DFT results

According to r2SCAN+rVV10, As₂Te₂Se (space group R3̄m, no. 166) has a bulk modulus of 36 GPa.
At the DFT-r2SCAN level, BeIn₂GeSb₄ (space group I4̄, no. 82) shows a bulk modulus of 50 GPa.
At the DFT-r2SCAN level, Rb₃IrO₄ (space group I4/mmm, no. 139) shows a bulk modulus of 37 GPa.
At the DFT-r2SCAN level, YVSi (space group P4/nmm) shows a bulk modulus of 102 GPa.
According to DFT-r2SCAN, Mg₃SbN (space group P6₃/mmc, no. 194) has a bulk modulus of 75 GPa.
At the DFT-r2SCAN level, Mn₂Co₃Al (space group P6₃/mmc, no. 194) shows a bulk modulus of 144 GPa.
At the DFT-r2SCAN level, Ba₄Be₄Si₁₉ (space group P4₂mc, no. 105) shows a bulk modulus of 76 GPa.
According to r2SCAN+rVV10, NbMn2 (space group P63/mmc) has a bulk modulus of 115 GPa.